r2SCAN ΔSCF on r2SCAN+rVV10 geometries gives a surface Al atom (bonded to 5 O, and to S of the adsorbate; 1.6 Å below the adsorbate-free surface's top heavy atom) beside reacted H2S (split into SH (on Al) and H (on O)) on hydroxylated α-Al2O3(1-102) surface with 4.1 terminal and 4.1 bridging OH groups per nm² (surface concentration Γ = 0.82 nm⁻²) (remark: its lab check passed, but had no case like this; its calibration, in a metal, may not carry over; other products may be lower) an Al 2p3/2 core-level binding energy (CLBE, from the surface's pre-adsorption vacuum level, aligned to one measured peak) of 79.18 eV.
PBEsol ΔSCF on r2SCAN+rVV10 geometries predicts that a surface Al atom (bonded to 7 Al, and to O of the adsorbate; 0.2 Å above the adsorbate-free surface's top heavy atom) beside intact adsorbed HCOOH on bare Al(111) (coverage 0.91 per nm²) (remark: its lab check passed, but had no case like this) has an Al 2p3/2 binding energy (referenced to the Fermi level, calibrated to one measured line) of 72.89 eV and a XPS chemical shift of Al 2p3/2 from the substrate component of 0.24 eV.